Computed values

At the HSE06 level, a defect pair of substitutional magnesium and substitutional sulfur in cubic diamond (C) (charge +1, spin 1/2, about C3v symmetry, nucleus: C with 4 C at 1.50 to 1.55 Å, 2.4 Å from the atom with the most spin, mean of 3 alike) shows a smallest-magnitude principal value of the ¹³C hyperfine tensor of 4.14 MHz, an intermediate-magnitude principal value of the ¹³C hyperfine tensor of 4.14 MHz, a ¹³C hyperfine tensor eigenvalue with the largest absolute value of 8.89 MHz and a core-polarization correction to the ¹³C Fermi-contact hyperfine coupling of -1.15 MHz. At the HSE06 level, Ir on Si's site in 3C-SiC in F-43m (3C polytype, charge 0, spin 1/2, about Cs symmetry, nucleus: C with 4 Si at 1.88 to 1.89 Å, 4.77 Å from the atom with the most spin, mean of 2 alike, the highest in isotropic coupling's size of 4 such) (remark: probably depends on the cell's size) shows a smallest-magnitude principal value of the ¹³C hyperfine tensor of 14.6 MHz, an intermediate-magnitude principal value of the ¹³C hyperfine tensor of 14.7 MHz, a ¹³C hyperfine tensor eigenvalue with the largest absolute value of 17.3 MHz and a core-polarization correction to the ¹³C Fermi-contact hyperfine coupling of -0.49 MHz. At the HSE06 level, a defect pair of a carbon-on-oxygen substitution and a germanium-on-aluminum substitution in alpha-Al2O3 in R-3c (charge +1, spin 1, about C1 symmetry, nucleus: C with 1 Ge at 1.86 Å and 3 Al at 1.98 to 2.19 Å, part of the defect and with the most spin) shows a smallest-magnitude principal value of the ¹³C hyperfine tensor of -39.1 MHz, an intermediate-magnitude principal value of the ¹³C hyperfine tensor of 62.5 MHz, a ¹³C hyperfine tensor eigenvalue with the largest absolute value of 71.5 MHz and a core-polarization correction to the ¹³C Fermi-contact hyperfine coupling of -80.5 MHz.